Calculated properties

With PBEsol ΔSCF on r2SCAN+rVV10 geometries, we obtain for a surface W atom (bonded to H and 10 W, and to Si of the adsorbate; level with the adsorbate-free surface's top heavy atom; one of 2 alike) beside intact adsorbed SiH2Cl2 on bare W(110) surface (at a coverage of 0.88/nm²) (remark: its lab check passed, but had no case like this; at best metastable, as a reacted form is lower) a binding energy of the W 4f7/2 photoemission line (zero at the Fermi level, calibrated using one measured line) of 31.08 eV and a XPS chemical shift of W 4f7/2 from the substrate component of -0.31 eV.